Simulation summary

[HSE06] Cr₄CoAlB₄ (Pmm2, orthorhombic): calculated band gap = 0.00 eV
[r²SCAN] La₅Si₃O (P6₃/mcm, hexagonal): calculated band gap = 0.00 eV
[PBEsol+DMFT at 600 K, paramagnetic] MnFeF₅ (C2/c, monoclinic), double counting: following, kelvin: 600: paramagnet's gap by DMFT = 6.5 eV, paramagnet's largest lasting local moment along one axis by DMFT = 4.90 μB, largest instantaneous local moment along one axis by DMFT = 4.91 μB
[r²SCAN+U+rVV10] CoSbO₂(PO₄) (P1̄, triclinic): volume = 11.2 Å³/atom
[the RPA on a reaction (on r²SCAN's orbitals)] IrP₂ (P2₁/c, monoclinic), reaction: uptake_O2: energy given off on taking up O2 by the RPA = 4.91 eV per molecule
[r²SCAN] FeGe₄As (P3m1, trigonal): energy of formation = 0.14 eV/atom
[r²SCAN] CaBi₂SiO₆ (P4₂/mcm, tetragonal): volume = 15.6 Å³/atom
[r²SCAN] Rb6Co2O7 (P21/c): bulk modulus = 36 GPa
[r²SCAN] C40 VSi₂ (P6₂22, hexagonal), (0001) face: surface energy = 2.08 J/m2
[r²SCAN+rVV10] KTlHg2Te4 (I-42m): volume = 35.4 Å³/atom
[r²SCAN+rVV10] TeO₃ (Pm3̄m, cubic): net moment = 0.00 μB/atom
[r²SCAN] Mg₅CdO₆ (C2/m, monoclinic): calculated band gap = 3.66 eV
[r²SCAN] CoAlB (Pmmm, orthorhombic): density = 5.53 g/cm³, energy above competing phases = 111 meV/atom, cohesive energy = 5.08 eV/atom, states at Fermi level = 0.28 per eV per atom
[r²SCAN] La3Hf4N3 (P21/m): volume = 19.6 Å³/atom
[r²SCAN] ZrGeSiO₆ (P312, trigonal): shear modulus = 138 GPa, Young's modulus = 349 GPa
[r²SCAN] YFeGeH (P4/nmm): energy of formation = -0.63 eV/atom
[PBEsol+DMFT at 600 K, paramagnetic] CuV₄O₁₀ (C2/m, monoclinic), double counting: following, bands: pbesol, kelvin: 600: paramagnet's gap by DMFT = 0.0 eV, mass enhancement by DMFT = 1.55, electronic heat capacity coefficient γ by DMFT, per formula unit = 26.3 mJ/(mol K²), paramagnet's largest lasting local moment along one axis by DMFT = 0.44 μB, largest instantaneous local moment along one axis by DMFT = 1.54 μB
[r²SCAN+U] LiV₃O₄ (P4₁22, tetragonal): net moment = 0.00 μB/atom
[r²SCAN] Fe₃Ge (Pm3̄m, cubic): calculated band gap = 0.00 eV
[r²SCAN+rVV10] LaGeP2 (P-1): volume = 22.1 Å³/atom
[r²SCAN+U] LiMnFeO₃ (Cm, monoclinic): density = 3.90 g/cm³
[r²SCAN+U] RbAgFeF6 (Imm2): energy of formation = -2.31 eV/atom
[r²SCAN] Ti5Mn2Pd3 (R-3m), (11-20) surface: work function = 4.21 eV
[r²SCAN] PtHg₃ (P4/nmm, tetragonal): energy of formation = -0.08 eV/atom